Calculated properties

Sr3Fe2O4Br2 [I4/mmm] / DFT (r2SCAN) / cell volume per atom 17.7 Å3/atom
Mo2VSnSe8 [P3m1] / rev-vdW-DF2 / magnetic moment per atom 0.08 μB/atom
NaLaO2 [I41/amd] / GW (G₀W₀@HSE06) / calculated band gap E_g 5.27 eV
CsUCuSe3 [Cmcm] / DFT-PBEsol / electronic DOS in a window of about ±0.4 eV centered on the Fermi energy 1.004 states/eV per atom / DOS spin polarization near E_F 98.32 % / largest local magnetic moment (spin contribution) 1.877 μB
AsSeBr [P63mc] / r²SCAN+D3(BJ) / hole effective mass (harmonic mean over directions) 0.756 m_0 / isotropic shear modulus μ (Hill approximation) 16.39 GPa / Hill-averaged Young's modulus 41.36 GPa / elastic constant C11 81.41 GPa / elastic constant C12 28.33 GPa
Mo3Sb [Pm-3n], +2% (001) biaxial strain / DFT-PBEsol / electronic DOS in a window of about ±0.2 eV centered on the Fermi energy 0.721 states/eV per atom / energy relative to the unstrained structure 17.06 meV/atom / direction-averaged in-plane stress σ_ip (positive for tension) 8.274 GPa
HgPb4SSe4 [I4/m] / hybrid DFT (HSE06) / calculated band gap E_g 0.58 eV
Cs2NbBr2I4 [I4/mmm] / DFT (r2SCAN) / electronic DOS in a window of about ±0.2 eV centered on the Fermi energy 1.100 states/eV per atom
LaFe4Al8 [I4/mmm], -1.5% (001) biaxial strain / DFT-PBEsol / energy relative to the unstrained structure 6.644 meV/atom / direction-averaged in-plane stress σ_ip (positive for tension) -4.750 GPa
W3ZrS7Se, two-dimensional structure / DFT (r2SCAN) / electronic DOS in a window of about ±0.2 eV centered on the Fermi energy 0.434 states/eV per atom
MgBeZn4S6 [Cm], uniaxially strained by +2% along [100], zero transverse strain / GW (G₀W₀@HSE06) / calculated band gap E_g 4.40 eV
C18H14O2Se2 [P-1] / HSE06+D3 / calculated band gap E_g 1.38 eV